Calculations on a germanium–vacancy defect pair (Ge(Al)–v(O)) in sapphire (Al2O3) (in its lowest form at each charge) with DFT-HSE06 (remark: not checked against measurements) yield a lowest principal value of the elastic dipole tensor for q = -1, EF = E_VBM (positive = expansive) of 6.5 eV, an intermediate principal value of the force dipole tensor (elastic dipole, positive for dilation of the crystal) in the -1 charge state, EF at the valence band top of 19.0 eV and a maximum eigenvalue of the elastic dipole tensor Pij for q = -1 and EF = E_VBM (positive = expansive) of 20.2 eV. Calculations on a Zn atom (bonded to 4 O; 3.90 Å from the defect) at interstitial H (charge +1; as a hydroxyl; nearest metals Ga at 2.6 Å, Zn at 2.7 Å, In at 2.7 Å, In at 3.0 Å and In at 3.0 Å) in a-InGaZnO4 (cooling rate 270 K/ps) with DFT-r2SCAN (remark: such values missed their lab check; a learned potential made the glass; includes a lasting rearrangement of the glass) yield a ⁶⁷Zn C_Q of 23.5 MHz and a η (EFG) of 0.74. With rev-vdW-DF2, we obtain for the band of the antisymmetric N-H stretch of weakly hydrogen-bonded NH2 bonded to Hf and Si (one mode per cell) at the reacting site after the step N-H* + Hf(OMe)4 → N-Hf(OMe)3* + MeOH on β-Si3N4(0001) (NH2: 6.0 nm⁻², NH: 6.0 nm⁻²) (1.5 nm² cell) (remark: the product may have lower forms) a mean length of the bonds involved in the stretch of 1.021 angstrom. With r2SCAN-D4//ωB97X-D3(BJ), we obtain for the gas-phase reaction Hf(CH3)2Cp2 + cyclo[NHSiH2NHSiH2] → Hf(cyclo[NSiH2NHSiH2])(CH3)Cp2 + CH4 (second reactant: a molecular model of a silazane ring of two Si; surface modeled: silicon nitride) (remark: not checked against measurements; a structure keeps a stray imaginary mode) an activation enthalpy at 298 K relative to the separated reactants on the singlet surface of 37.2 kJ/mol. With DFT-r2SCAN, we obtain for interstitial Ta in monoclinic HfO2 (P21/c) (net spin 1 μB at charge 0 and 0 μB at charge -1) (remark: such energies were too low in their lab check) a vertical photoionisation energy for electron release from charge state -1 of 0.95 eV. Calculations on the gas-phase dissociative electron attachment e⁻ + PH2(OMe) → PH(OMe) + H⁻ with B2GP-PLYP-D3(BJ)//ωB97X-D3(BJ) (remark: not checked against measurements) yield a thermodynamic threshold energy at 0 K of 2.69 eV. Calculations on the reaction O-H* + SiMe3(OMe) → O-SiMe3* + MeOH (first ligand exchange) on α-cristobalite SiO2(101) with 4.9 single silanols per nm² (1.63 nm² cell) with ωB97M-V//r2SCAN+rVV10 (remark: r2SCAN+rVV10 missed its lab check on barriers) yield an activation energy from the adsorbed state of 1.28 eV, a ΔE‡ measured from the infinitely separated reactants of 0.45 eV and a reverse barrier from the adsorbed products of 1.72 eV. With rev-vdW-DF2, we obtain for the reaction CH3C(CH2)O* + O* → CH3C(CH)O* + OH* on Mo(110) (remark: this method missed its lab check) an ETS − EIS, with the reactants adsorbed separately as the initial state of 1.35 eV. Calculations on the gas-phase dissociative ionization e⁻ + Zn(OMe) → Zn + OCH3⁺ (rearranged) + 2 e⁻ with CCSD(T)//ωB97X-D3(BJ) (remark: not checked against measurements) yield a thermodynamic threshold energy at 0 K of 8.39 eV. Calculations on the reaction C2H6* → 2 CH3* on Al-terminated θ-CuAl2(001) with optB88-vdW//rev-vdW-DF2 (remark: not checked against measurements) yield an energy change of the surface reaction, each species adsorbed on its own of -0.23 eV. With DFT-HSE06, we obtain for Ta on Y's site in YAG (Y3Al5O12) (Ia-3d) a nearest-neighbour distance dNN of Ta (neighbour: O), charge -1 of 2.22 angstrom and a tantalum displacement from the lattice site in the -1 charge state of 0.24 angstrom. With LAK on r2SCAN geometries, we obtain for an O atom (neighbours Ga at 1.81 Å (which has 4 O), Ga at 1.85 Å (4 O), Ga at 2.01 Å (4 O); 2.73 Å from the defect) at an O vacancy (charge +1; the missing O was bonded to 3 Ga; nearest metals Ga at 1.7 Å, Ga at 1.9 Å, Ga at 2.5 Å, Ga at 3.0 Å and Ga at 3.5 Å) in amorphous Ga2O3 (remark: not checked against measurements; a learned potential made the glass; this form is never the stable one in HSE06) an isotropic component of the ¹⁷O hyperfine tensor of -41.5 MHz, a principal ¹⁷O hyperfine coupling constant of smallest magnitude of -30.6 MHz, a ¹⁷O hyperfine tensor eigenvalue of second-largest magnitude of -31.1 MHz and a principal value of A(¹⁷O) with the largest magnitude of -62.9 MHz. Calculations on the aqueous cleavage of the Ge-Si bond of GeH2-Si on an edge of a ten-atom cage cut from silicon and capped with H, as on a (100) face, with Si elsewhere (a cluster model of SiGe) by HF (3 further explicit waters, etchant at 1 mol/L, direct path with no adduct) with LC-ωPBE-D3(BJ)/SMD//B3LYP-D4 (remark: this method missed its lab check; the change with temperature is unreliable; ωB97M-V's barriers for Ge and SiGe are far above those from measured etch rates) yield a log10 of the pseudo-first-order Eyring rate constant per bond in s⁻¹ at 80 °C and 1 mol/L etchant of -16.0. With ωB97M-V//ωB97X-D3(BJ), we obtain for the gas-phase ion-pair formation e⁻ + SnH(NH2) → Sn(NH2)⁺ + H⁻ + e⁻ (remark: not checked against measurements) a thermodynamic threshold energy at 0 K of 8.52 eV. With DFT-HSE06, we obtain for F substituting for S in free-standing monolayer 1T-HfS2 (remark: depends on the cell's size; a lower bound, as the guest's own compounds aren't counted; not checked against measurements) a formation energy at q = 0 under hafnium-rich conditions with F2 gas as the fluorine source of -4.32 eV and a formation energy at q = 0 under sulfur-rich conditions with F2 gas as the fluorine source of -1.66 eV. With HSE06 ΔSCF on r2SCAN+rVV10 geometries, we obtain for a C atom (in C9H24HfN3; bonded to 2 H, N and C; one of 3 alike) of the adsorbed product of the step Si-H* + Hf(NEtMe)4 → Si-Hf(NEtMe)3* + HNEtMe on Si0.5Ge0.5(100)-(2×1) slab whose dimer atoms each carry one H (coverage 0.82 per nm²) (remark: its lab check passed, but had no case like this; one random arrangement of the alloy; the product may have lower forms) an EB(C 1s) (adsorbate-free surface E_vac = 0, calibrated to one experimental line) of 290.85 eV.